First-principles data

Cs2KTiF6 in Fm-3m; optB86b-vdW+SOC; magnetic moment: 0.10 μ_B/atom
Zr2Co3NiSi4 in C222; PBEsol; density: 6.668 g/cm³; mean nearest-neighbour distance: 2.349 angstrom; length of lattice vector a: 5.240 angstrom; unit cell dimension b: 9.620 angstrom; cell length c: 5.240 angstrom; average nearest-neighbor distance at the 16-coordinate Zr site: 2.952 angstrom
Y2NiZn in P21/m, -0.8% uniaxial strain along [001]; r2SCAN; longest Y bond length in the first coordination shell: 3.120 angstrom; mean ε_trans: 0.279 %
La2Pd5PtSi in Cm; OFR2 (remark: doubtful: it includes the strain energy of another functional's geometry); E_form: -0.91 eV per atom
CrFBr2 in Immm; rev-vdW-DF2; magnetic moment: 0.75 μ_B/atom
C16H22Br6F2P2Sn in P-1; rVV10; computed bandgap energy: 1.56 eV
HfTiZn4Al6 in I-42m; HSE06; V/N: 17.1 Å³ per atom
BaMnZnF6 in P312; HSE06; V/N: 16.3 Å³ per atom
CdZn5SSe5 in P3m1; PBEsol; C33: 121.9 GPa; C44: 21.34 GPa; Poisson's ratio (Voigt–Reuss–Hill average): 0.324; aggregate compressional wave velocity VP: 4.329 km/s; transverse sound velocity vt of the polycrystalline aggregate: 2.210 km/s; ΘD (elastic): 260.3 K
TiAlS3 in Pnma; r2SCAN; density: 3.320 g/cm³; mean nearest-neighbour distance: 2.387 angstrom; length of lattice vector a: 6.318 angstrom; unit cell dimension b: 9.093 angstrom; cell length c: 5.955 angstrom; average nearest-neighbor distance at the 4-coordinate S site: 2.472 angstrom
SiP4Se7 in P-3m1; rVV10; E_form: 0.08 eV per atom
AgRu7 in Fm-3m; vdW-DF (remark: doubtful); DOS within ~0.2 eV of EF: 1.466 states/eV per atom
Co6Sn5Al in Cmmm, spins ferromagnetic; HSE06 (remark: doubtful: it relaxed to a cell whose proportions differ from the given one's by over 8%); computed bandgap energy: 0.00 eV
Fe14AlPb in Cmmm; r2SCAN; bulk modulus B0: 149 GPa
Ba3B2Cr3O12 in P-62m; r2SCAN; largest on-site spin moment: 2.240 μ_B
ordered Ta8CuAuAl0.5Ga1.5 in I422; OFR2; computed bandgap energy: 0.00 eV